## vanadium disilicide (P6₂22), freestanding 0.79-nm-diameter nanowire oriented along the [21̄1̄0] direction, modeled as a periodic V₆Si₁₂ cell of 18 atoms
r²SCAN results
remark: partly reconstructed from the ideal cut; magnetic here, unlike the bulk, perhaps spuriously
mean bond-length relaxation (d_relaxed − d_ideal)/d_ideal from the ideal cut: -1.1 %
max. NW cross-sectional width (nucleus to nucleus): 6.9 Å

## gas-phase reaction Hf(MeCp)2(CH3)2 + cyclo[OSiH2OSiH2OSiH2] → Hf(OSiH2OSiH2OSiH2CH3)(MeCp)2(CH3), second reactant: a molecular model of a siloxane ring of three Si; surface modeled: silica
ωB97X-D3(BJ) results
activation entropy at 298 K and 1 bar relative to the separated reactants on the singlet surface: -227.8 J/(mol K)
zero-point energy correction to the activation enthalpy from separated reactants (singlet pathway): 16.9 kJ/mol

## amorphous SiO2 with 4.1 OH per nm², dimethylbis(methylcyclopentadienyl)hafnium adsorbed on a full inhibitor layer of bis(dimethylamino)dimethylsilane (bound by SiMe2(NMe2)2 + H* → SiC4H12N* + C2H7N; 2.1 per nm²), 1.45 nm² cell
transition-state theory on rev-vdW-DF2//r2SCAN+rVV10 results
remark: not checked against measurements; one patch of a glass that a learned potential made; the slab has a lower form; with estimated vibrations
Arrhenius activation energy for molecular desorption (250 °C): 0.71 eV
log10 of the rate constant for non-dissociative desorption in s⁻¹ at 150 °C: 9.9
log10 of the rate constant for non-dissociative desorption in s⁻¹ at 250 °C: 11.5
log10 of the rate constant for non-dissociative desorption in s⁻¹ at 350 °C: 12.6

## isolated Mo⁰–La⁰ atom pair, lowest potential curve found, separated-atom asymptote set to zero
scalar-relativistic r2SCAN results
remark: not checked against measurements; r2SCAN's free La atom has a configuration that isn't the lowest in CCSD(T)
pair potential V(r) at r = 1.8 Å: 2.015 eV
pair potential V(r) at r = 2 Å: -1.594 eV
pair potential V(r) at r = 2.2 Å: -2.494 eV

## La in place of Hf paired with a vacancy of O at the 180° domain wall on (010) in polar orthorhombic (Pca21) Hf0.5Zr0.5O2, with the tetragonal pattern kept and the polar layers in register, cations ordered in planes that alternate along c, charge +1, defect at (0, 0, 0) and (0.25, -0.25, 0.25) of the non-polar parent's cell, 3-fold O site, one defect per 53 Å² of wall, wall moving with oxygen staying in its cation tetrahedron
r2SCAN+rVV10 results
remark: not checked against measurements
domain-wall motion barrier without the defect, for the same wall area: 0.141 eV

## adsorbed SiCl₃N(C(CH₃)(NCH(CH₃)₂))(CH(CH₃)₂) on CoSi(100) (Co/Si termination)
r2SCAN+rVV10//rev-vdW-DF2 results
remark: the same calculation in rev-vdW-DF2 missed its lab check; a lower, chelated state may have been missed; the slab's lower magnetic state isn't used
chemisorption or physisorption energy (negative if bound): -1.12 eV
E_f vs. CH₄(g), NH₃(g), SiH₄(g), HCl(g) and H₂(g): 3.39 eV

## bare (0001) face of ruthenium, reaction Hf(NMe2)4 → Hf(NMe2)3* + NMe2* (Hf(NMe2)4 = tetrakis(dimethylamido)hafnium) at a full inhibitor layer of ethanethiol (bound by EtSH → C2H5S* + ½ H2; 6.3 per nm²), lateral cell area: 1.57 nm²
optB88-vdW//r2SCAN+rVV10 results
remark: not checked against measurements; a structure isn't fully relaxed; from a constrained structure, not a true saddle
apparent activation energy relative to the separated reactants: 4.00 eV
activation energy E_a referenced to the adsorbed state: 4.78 eV
change in transition-state energy on inhibition, inhibited minus uninhibited, most favourable site on each surface: 6.57 eV

## free pair of neutral bismuth atoms, lowest-lying state found, central collision (b = 0), energy in the centre-of-mass frame
scalar-relativistic MP2 results
remark: not checked against measurements; lacks spin-orbit coupling, which matters here
minimum internuclear distance at a collision energy of 1 eV: 2.134 Å
minimum internuclear distance at a collision energy of 3 eV: 2.049 Å
minimum internuclear distance at a collision energy of 10 eV: 1.872 Å
minimum internuclear distance at a collision energy of 30 eV: 1.641 Å
minimum internuclear distance at a collision energy of 100 eV: 1.356 Å

## Ta solute at the Σ9 (114)[11̄0] STGB in bcc Mo, Mo-site substitution, solute areal density 1.19 nm⁻²
r2SCAN + Landauer transport results
remark: this method missed its lab check on pure metals' clean boundaries; may not be converged
additional specific resistance due to the solute: -0.020 fΩ m²
RA product: 0.871 fΩ m²
average reflection probability R: 51.7 %
area-normalized Landauer conductance: 0.5935 ×10¹⁵ S/m²

## initially bare Si(100), with buckled dimers (p(2×2)), after adsorbing 1.7 Cl per nm², reaction 1/2 Cl2(g) → Cl(surface), 1.18 nm² cell
HSE06//r2SCAN+rVV10 results
remark: r2SCAN+rVV10 missed its lab check on metals
mean ΔE_rxn from zero up to this coverage: -2.67 eV

## amorphous In-Ga-Zn-O (In:Ga:Zn = 5:1:3), O atom (of a hydroxyl; neighbours Zn at 1.91 Å (which has 4 O), Zn at 1.97 Å (4 O), Zn at 2.12 Å (5 O); H at 1.007 Å; 1.01 Å from the defect) at interstitial H (charge -1; as a hydroxyl; nearest metals Zn at 2.5 Å, Zn at 2.6 Å, Zn at 2.6 Å, In at 2.9 Å and In at 2.9 Å)
LAK on r2SCAN geometries results
remark: such values missed their lab check; a learned potential made the glass; metals trap two of the electrons, and in HSE06 such forms are almost never as stable as charge +1; includes a lasting rearrangement of the glass
nuclear quadrupole coupling constant C_Q of ¹⁷O: -4.39 MHz
η_Q: 0.39

## one W atom on free-standing monolayer 1H-WS2 with two neighbouring S vacancies in the upper face, at the transition state for passing through
r2SCAN+rVV10 results
deformation energy, E_def, of the 2D sheet: 5.68 eV

## surface reaction CHCHC_ads → CCHC_ads + H_ads on single-crystal Co(0001)
harmonic transition-state theory on RPBE//rev-vdW-DF2 results
log10 of the forward rate coefficient in s⁻¹ at 200 °C: 6.5
log10 of the forward rate coefficient in s⁻¹ at 300 °C: 7.7
log10 of the forward rate coefficient in s⁻¹ at 400 °C: 8.6
log₁₀(k_−1/s⁻¹), reverse step, per site with θ = 1 for each reacting adsorbate, T = 300 °C: 8.5

## MoH2Cp adsorbed on Si-terminated hexagonal MoSi2(10-11)
optB88-vdW//rev-vdW-DF2 results
remark: the same calculation in rev-vdW-DF2 missed its lab check
formation energy w.r.t. Mo(s) + CH₄(g) + H₂(g): 3.68 eV

## zinc oxide, palladium dopant on a zinc site (PdZn), spin-polarized, total moment 2 μB at charge state +2 and 3 μB at charge state +1
r2SCAN + one-dimensional multiphonon theory with HSE06 coupling results
remark: a lower electronic state was found; one vibration describes it poorly; one charge would lose its carrier to a band; other routes probably dominate; such values missed their lab check badly, and real capture can be far faster
σ_n(T = 300 K) for direct multiphonon capture of an electron at a defect of charge +2: 7.9e-16 cm²

## adsorbate-free Rh (111) facet, surface Rh atom (bonded to 9 Rh, and to C and W of the adsorbate; level with the adsorbate-free surface's top heavy atom; one of 3 alike) beside the adsorbed product of the step W(CO)5* → W(CO)4* + CO* (earlier: W(CO)6 dissociates at its bond to CO), adsorbed at an areal density of 1.01/nm²
PBEsol ΔSCF on r2SCAN+rVV10 geometries results
remark: its lab check passed, but had no case like this; the product may have lower forms
E_B(Rh 3d5/2) (E_F = 0, calibrated to one experimental line): 307.17 eV
rhodium 3d5/2 core-electron binding energy shift (ΔCEBE) from the same level in the substrate: -0.05 eV